First-principles data

formula & case & functional & remark & mean energy of the second-lowest majority-spin Nb d level in the conduction band (above the valence band edge) [eV] & bottom of the second-lowest majority-spin Nb d level in the conduction band (above the valence band edge) [eV] & top of the second-lowest majority-spin Nb d level in the conduction band (above the valence band edge) [eV] & filling of the second-lowest majority-spin Nb d level in the conduction band [%] & share on Nb of the second-lowest majority-spin Nb d level in the conduction band [%] \\
\hline
InGaZnO4 (R3m) with Nb on 6.25% of the In sites (7.7×10²⁰ cm⁻³) & crystal with Ga and Zn in separate layers, periodic array of neutral dopants, at the undoped r2SCAN lattice, site symmetry 3m, no spin-orbit coupling & r2SCAN meta-GGA & not checked against measurements; another form is close in energy, and other methods may prefer it; its carriers are neither clearly free nor bound & 3.22 & 3.20 & 3.34 & 0.0 & 71 \\